Calculated properties

Formula, Symmetry, System, Theory, Frequency at 50% cumulative lattice thermal conductivity [cm^-1], Frequency at 90% cumulative lattice thermal conductivity [cm^-1]
CsIn7S9, "Pmmn, orthorhombic", at a temperature of 600 K, r2SCAN+rVV10, 40, 131
double perovskite Ba2InSbO6, -, at a temperature of 300 K, r²SCAN, 84, 236
stannite Cu2ZnGeSe4, I-42m, at 300 K, r²SCAN, 32, 80
gallium(III) sulfide, "Imm2, orthorhombic", at a temperature of 300 K, r²SCAN, 57, 121
CrB-type yttrium monosilicide, "Cmcm, orthorhombic", at a temperature of 300 K, r²SCAN, 88, 133
InRuO4, "P2/c, monoclinic", at a temperature of 300 K, r²SCAN, 73, 182
CuCrSnS4, "Imma, orthorhombic", at a temperature of 300 K, r²SCAN, 43, 94
AgIn3As2S2, P-4m2, at 600 K, r2SCAN+rVV10, 52, 131
MgZrRhAl, "F-43m, cubic", at a temperature of 600 K, r²SCAN, 73, 186
HgCd2Te3, "Cmc2_1, orthorhombic", at a temperature of 300 K, r2SCAN+rVV10, 17, 73
perovskite yttrium manganite, -, at a temperature of 600 K, r2SCAN+U, 81, 411
Cs2ThF6, "Immm, orthorhombic", at a temperature of 300 K, r²SCAN, 33, 229